Computed values

crystal; symmetry; case; theory; remark; result
hydroxylated α-Al2O3(0001) surface with 15.3 bridging OH groups per nm²; -; band of the antisymmetric Al-O stretch of O bonded to three Al (one mode per cell) at the reacting site after the step O-SiMe3* + AlMe3 → O-AlMe2* + SiMe4 (earlier: SiMe3(NMe2) binds at O-H and loses NMe2 as HNMe2), simulation cell of 1.4 nm²; r2SCAN+rVV10; the product may have lower forms; "mean bond length ⟨r⟩ of the stretching bonds 1.787 Å; Cartesian spring constant between the bonded atoms along the internuclear axis 12.8 eV/Å²"
amorphous indium gallium oxide with an atomic In:Ga ratio of 1:5; -; "O atom (bonded to 3 Ga; 1.35 Å from the defect) at an O vacancy with two H 4.2 and 7.2 Å away (charge +2; as one H on metal and a hydroxyl; the missing O was bonded to 3 Ga; the metals nearest to the vacant site are Ga at 1.9 Å, Ga at 2.2 Å, Ga at 2.3 Å, Ga at 3.0 Å and Ga at 3.0 Å)"; r²SCAN; "such values missed their lab check; a learned potential made the glass"; "oxygen-17 quadrupolar coupling C_Q 4.92 MHz; EFG asymmetry parameter η 0.18"
m-HfO2; -; Zr_Hf–Cu_i, lowest-energy configuration for each charge state; DD-r2SCAN; not checked against measurements; "lowest principal value of the force dipole tensor at defect charge q = -1, Fermi level at the top of the valence band (positive when it dilates the crystal) 8.7 eV; second-largest principal value of the elastic dipole tensor Pij at q = -1 with the Fermi level at the valence band edge (positive sign for expansion) 13.8 eV; elastic dipole tensor, max. principal value (q = -1, EF at VBM, > 0 for expansion) 22.3 eV"
Si–Ge bond cleavage in SiH(GeH3)2-GeH3 (SiGe cluster model) by OH⁻ and N(CH3)4⁺ in aqueous solution; -; microsolvated by 3 additional H2O, c(preassociated etchant) = 1 mol/L, associative path; LC-ωPBE-D3(BJ)/SMD//B3LYP-D4; "this method missed its lab check; the change with temperature is unreliable; ωB97M-V's barriers for Ge and SiGe are far above those from measured etch rates"; decadic logarithm of the Eyring–Polanyi rate per bond in s⁻¹ at 80 °C with the pre-formed etchant complex at 1 mol dm⁻³ 3.3
hexagonal Hf; P63/mmc; C_i center, energetically preferred site, surrounded by 6 Hf, C chemical potential set by diamond; RPBE on rescaled r2SCAN geometries; the same calculation in r2SCAN missed its lab check on heats of solution; solution energy without ZPE correction -1.88 eV
tetragonal RuO2; P42/mnm; He_i migration, along the slowest direction, in the (001) plane; r2SCAN+rVV10 + harmonic transition-state theory on rescaled r2SCAN geometries and vibrations; "not checked against measurements; run without spin, though r2SCAN would give the crystal moments; rough, as the barrier is comparable to kT"; "log₁₀[D(100 °C)/(m² s⁻¹)] -28.3; log₁₀[D(400 °C)/(m² s⁻¹)] -18.6; log₁₀[D(800 °C)/(m² s⁻¹)] -14.2; Arrhenius activation energy Ea of diffusion at 400 °C 1.60 eV; log10 D0 (D0 in m²/s, T = 400 °C) -6.7"
aqueous conversion of [Hg(NO3)2(H2O)4] (distorted octahedral, singlet, ligand bound by 2 O) to [Hg(NO3)2(H2O)2] (seesaw, singlet, ligand bound by 2 O); -; "balanced by liquid water; ligand, in any protonation state: nitrate"; PBE0-D3(BJ)/SMD//B3LYP-D4 with no outer waters; not checked against measurements; change in standard Gibbs free energy at 25 °C -16.4 kJ/mol
amorphous In-Ga-Zn oxide (In:Ga:Zn = 2:1:3); -; "In atom (bonded to 6 O; 2.71 Å from the defect) at interstitial H (charge +1; as a hydroxyl; nearest metals In at 2.5 Å, In at 2.6 Å, Ga at 2.6 Å, Zn at 2.7 Å and In at 2.7 Å)"; r²SCAN; "not checked against measurements; a learned potential made the glass; without the cell's charged background, about 0.2 eV higher per unit of positive charge; with the core hole its sign may differ"; "initial-state contribution to the In 1s binding energy shift from the average over In atoms in the defect-free film 0.30 eV; In 1s binding energy shift in the initial-state approximation, relative to the same atom without the defect 0.13 eV"
ligand redistribution BCl2CH2CH3(g) + Zn(C2H5)2(g) → BCl(CH2CH3)2(g) + Zn(C2H5)Cl(g); -; -; transition-state theory with Eckart tunneling on PBE0-D3(BJ)//ωB97X-D3(BJ); not checked against measurements; "log10 k at 100 °C (high-pressure limit, k in cm³ molecule⁻¹ s⁻¹) -17.2; log10 k at 200 °C (high-pressure limit, k in cm³ molecule⁻¹ s⁻¹) -16.9; log10 k at 300 °C (high-pressure limit, k in cm³ molecule⁻¹ s⁻¹) -16.7; log10 k at 400 °C (high-pressure limit, k in cm³ molecule⁻¹ s⁻¹) -16.5"
adsorbed layer of F atoms on Al-terminated NiAl(100); -; A = 1.0 nm²; rev-vdW-DF2; -; "work function at a coverage of 16.1 per nm² 5.66 eV; average Bader charge per adsorbate at a coverage of 16.1 nm⁻² -0.91 e"
rutile SnO2; P42/mnm; Ga on Sn's site next to Nb on Sn's site, charge +1, spin 1/2, about Cs symmetry, nucleus: Sn with 6 O at 2.02 to 2.21 Å, 2.21 Å from the atom with the most spin, mean of 2 alike; HSE06; -; "net unpaired spin inside the atomic Voronoi polyhedron -0.006 electrons; Ns↑ − Ns↓ in the atom's PAW sphere -0.003 electrons; atomic p spin population ρp (PAW sphere) -0.006 electrons; integrated d spin density inside the atomic PAW sphere -0.003 electrons; f-electron spin density integrated over the atomic PAW sphere 0.001 electrons"
Hf(HCl)Cp(NH)Cl adsorbed on Hf/N-terminated HfN(100); -; -; RPBE//rev-vdW-DF2; "the same calculation in rev-vdW-DF2 missed its lab check; some starts fell apart, so it may be short-lived"; ΔEf (vs. Hf(s), CH4(g), HCl(g), NH3(g), H2(g)) 3.45 eV